DFT results

crystal, symmetry, system, functional, remark, result
α-quartz GeO2, P3121, "F on O's site, net spin 0 μB at charge +1 and 1 μB at charge 0", r2SCAN, one charge is never the lowest (negative U); from an extrapolated curve; such values missed their lab check, "E_rel (q = 0, from the q = +1 geometry) 1.60 eV"
diamond cubic Si, Fd-3m, "Sn_Si-Cu_i associate, total magnetic moment 0 μB for q = +1 and 1 μB for q = 0", r2SCAN, depends on the cell's size; such values missed their lab check, "E_rel (q = +1, from the q = 0 geometry) 0.01 eV; Huang–Rhys factor S for relaxation in charge state +1 from the geometry of charge state 0 0.25; effective phonon frequency ħΩ for charge state +1 in the +1/0 configuration coordinate diagram 31 meV; E_rel (q = 0, from the q = +1 geometry) 0.01 eV; Huang–Rhys factor S for relaxation in charge state 0 from the geometry of charge state +1 0.25; effective phonon frequency ħΩ for charge state 0 in the +1/0 configuration coordinate diagram 30 meV"
sapphire (Al2O3), -, "Ag_i center, total magnetic moment 2 μB for q = +3 and 1 μB for q = +2", r2SCAN, the same atoms are lower as another defect; such values missed their lab check, "E_rel (q = +3, from the q = +2 geometry) 1.01 eV; Huang–Rhys factor S for relaxation in charge state +3 from the geometry of charge state +2 14; effective phonon frequency ħΩ for charge state +3 in the +3/+2 configuration coordinate diagram 59 meV; E_rel (q = +2, from the q = +3 geometry) 1.14 eV; Huang–Rhys factor S for relaxation in charge state +2 from the geometry of charge state +3 16; effective phonon frequency ħΩ for charge state +2 in the +3/+2 configuration coordinate diagram 62 meV"
4H-SiC, -, "Si_C-F_i associate, at the k site of the C sublattice, magnetization 1 μB (charge state +2) and 0 μB (charge state +1), metastable geometry in charge state +2", r2SCAN, one charge is never the lowest (negative U); one charge would lose its carrier to a band; such values missed their lab check, "E_rel (q = +2, from the q = +1 geometry) 0.25 eV; Huang–Rhys factor S for relaxation in charge state +2 from the geometry of charge state +1 5.2; effective phonon frequency ħΩ for charge state +2 in the +2/+1 configuration coordinate diagram 37 meV; E_rel (q = +1, from the q = +2 geometry) 0.34 eV; Huang–Rhys factor S for relaxation in charge state +1 from the geometry of charge state +2 6.9; effective phonon frequency ħΩ for charge state +1 in the +2/+1 configuration coordinate diagram 41 meV"
beta-Ga2O3, -, "Be_Ga center, at the Ga site with 4 O neighbors (average distance 1.84 Å), spin moment 1 μB in the 0 charge state and 0 μB in the -1 charge state", HISS, such values missed their lab check, "E_rel (q = 0, from the q = -1 geometry) 1.72 eV; Huang–Rhys factor S for relaxation in charge state 0 from the geometry of charge state -1 43; effective phonon frequency ħΩ for charge state 0 in the 0/-1 configuration coordinate diagram 36 meV; E_rel (q = -1, from the q = 0 geometry) 1.80 eV; Huang–Rhys factor S for relaxation in charge state -1 from the geometry of charge state 0 39; effective phonon frequency ħΩ for charge state -1 in the 0/-1 configuration coordinate diagram 43 meV"
wurtzite AlN, -, "Re_Al center, spin magnetic moments of 4 and 5 μB in charge states 0 and -1, respectively, metastable in charge state 0", DD-r²SCAN, such values missed their lab check, "E_rel (q = 0, from the q = -1 geometry) 0.95 eV; Huang–Rhys factor S for relaxation in charge state 0 from the geometry of charge state -1 35; effective phonon frequency ħΩ for charge state 0 in the 0/-1 configuration coordinate diagram 23 meV; E_rel (q = -1, from the q = 0 geometry) 0.98 eV; Huang–Rhys factor S for relaxation in charge state -1 from the geometry of charge state 0 34; effective phonon frequency ħΩ for charge state -1 in the 0/-1 configuration coordinate diagram 24 meV"
ZrSiO4, I41/amd, "V_O center, total magnetic moment 0 μB for q = +2 and 1 μB for q = +1", HSE06, one charge is never the lowest (negative U); such values missed their lab check, "E_rel (q = +2, from the q = +1 geometry) 2.69 eV; E_rel (q = +1, from the q = +2 geometry) 1.67 eV"
c-In2O3, -, "Ag_In center, In site surrounded by 6 O atoms averaging 2.18 Å away, m_tot(q = +1) = 1 μB, m_tot(q = 0) = 0 μB, q = 0 not in its ground-state configuration", HISS, such values missed their lab check, "E_rel (q = +1, from the q = 0 geometry) 0.90 eV; Huang–Rhys factor S for relaxation in charge state +1 from the geometry of charge state 0 23; effective phonon frequency ħΩ for charge state +1 in the +1/0 configuration coordinate diagram 35 meV; E_rel (q = 0, from the q = +1 geometry) 1.04 eV; Huang–Rhys factor S for relaxation in charge state 0 from the geometry of charge state +1 29; effective phonon frequency ħΩ for charge state 0 in the +1/0 configuration coordinate diagram 31 meV"
InGaZnO4, P2/m, "F_i-F_i associate, cation-ordered cell, M = 0 μB at charge 0, M = 1 μB at charge -1, metastable structure in charge state 0", r2SCAN, it has rearranged away from the named sites; one charge is never the lowest (negative U); from an extrapolated curve; such values missed their lab check, "E_rel (q = 0, from the q = -1 geometry) 0.73 eV; E_rel (q = -1, from the q = 0 geometry) 5.04 eV"
GeSi3, P-4m2, "Fe_i center, ordered phase of the alloy", HSE06, "a lower state may be missing; unreliable, as a larger cell changes the relaxation energy greatly; this method missed its lab check on levels", "lattice reorganization energy λ (h⁺ capture, initial q = 0) 0.13 eV"
HfZrO4, Pc, "Y_Zr-V_O associate, O position, neighbour shell 1 Hf + 2 Zr averaging 2.11 Å, spin moment 1 μB at q = 0, 0 μB at q = -1, metastable at q = -1", HISS, the pair isn't bound at some charges; such values missed their lab check, "E_rel (q = 0, from the q = -1 geometry) 0.99 eV; Huang–Rhys factor S for relaxation in charge state 0 from the geometry of charge state -1 25; effective phonon frequency ħΩ for charge state 0 in the 0/-1 configuration coordinate diagram 32 meV; E_rel (q = -1, from the q = 0 geometry) 0.93 eV; Huang–Rhys factor S for relaxation in charge state -1 from the geometry of charge state 0 24; effective phonon frequency ħΩ for charge state -1 in the 0/-1 configuration coordinate diagram 31 meV"
diamond-cubic Ge, Fd-3m, "P_Ge-V_Ge associate, total magnetic moment 0 μB for q = -1 and 1 μB for q = -2", HSE06, the spin is unsure; depends on the cell's size; such values missed their lab check, "E_rel (q = -1, from the q = -2 geometry) 0.06 eV; Huang–Rhys factor S for relaxation in charge state -1 from the geometry of charge state -2 6.5; effective phonon frequency ħΩ for charge state -1 in the -1/-2 configuration coordinate diagram 9 meV; E_rel (q = -2, from the q = -1 geometry) 0.09 eV; Huang–Rhys factor S for relaxation in charge state -2 from the geometry of charge state -1 10; effective phonon frequency ħΩ for charge state -2 in the -1/-2 configuration coordinate diagram 9 meV"
diamond (C), -, "W_C center, total magnetic moment 0 μB for q = -2 and 1 μB for q = -3", HSE06, an unsure charge correction; such values missed their lab check, "E_rel (q = -2, from the q = -3 geometry) 0.37 eV; Huang–Rhys factor S for relaxation in charge state -2 from the geometry of charge state -3 11; effective phonon frequency ħΩ for charge state -2 in the -2/-3 configuration coordinate diagram 35 meV; E_rel (q = -3, from the q = -2 geometry) 0.52 eV; Huang–Rhys factor S for relaxation in charge state -3 from the geometry of charge state -2 17; effective phonon frequency ħΩ for charge state -3 in the -2/-3 configuration coordinate diagram 31 meV"
cubic Y2O3, -, "Bi_Y center, at the Y site with 6 O neighbors (average distance 2.28 Å), spin moment 1 μB in the -3 charge state and 0 μB in the -4 charge state", DD-r²SCAN, one charge is never the lowest (negative U); it has rearranged away from the named sites; the same atoms are lower as another defect; such values missed their lab check, "E_rel (q = -3, from the q = -4 geometry) 1.04 eV; Huang–Rhys factor S for relaxation in charge state -3 from the geometry of charge state -4 34; effective phonon frequency ħΩ for charge state -3 in the -3/-4 configuration coordinate diagram 25 meV; E_rel (q = -4, from the q = -3 geometry) 1.14 eV; Huang–Rhys factor S for relaxation in charge state -4 from the geometry of charge state -3 37; effective phonon frequency ħΩ for charge state -4 in the -3/-4 configuration coordinate diagram 25 meV"
cubic Sc2O3, -, "N_O center, spin magnetic moments of 1 and 2 μB in charge states +4 and +3, respectively, metastable in charge state +3", HISS, it has rearranged away from the named sites; one charge is never the lowest (negative U); a lower electronic state was found; such values missed their lab check, "E_rel (q = +4, from the q = +3 geometry) 1.26 eV; Huang–Rhys factor S for relaxation in charge state +4 from the geometry of charge state +3 28; effective phonon frequency ħΩ for charge state +4 in the +4/+3 configuration coordinate diagram 39 meV; E_rel (q = +3, from the q = +4 geometry) 1.24 eV; Huang–Rhys factor S for relaxation in charge state +3 from the geometry of charge state +4 27; effective phonon frequency ħΩ for charge state +3 in the +4/+3 configuration coordinate diagram 40 meV"
cubic BAs, -, "Ti_B center, spin magnetic moments of 0 and 1 μB in charge states +1 and 0, respectively, metastable in charge state 0", r2SCAN, it has rearranged away from the named sites; such values missed their lab check, "E_rel (q = +1, from the q = 0 geometry) 0.21 eV; Huang–Rhys factor S for relaxation in charge state +1 from the geometry of charge state 0 11; effective phonon frequency ħΩ for charge state +1 in the +1/0 configuration coordinate diagram 18 meV; E_rel (q = 0, from the q = +1 geometry) 0.14 eV; Huang–Rhys factor S for relaxation in charge state 0 from the geometry of charge state +1 9.9; effective phonon frequency ħΩ for charge state 0 in the +1/0 configuration coordinate diagram 14 meV"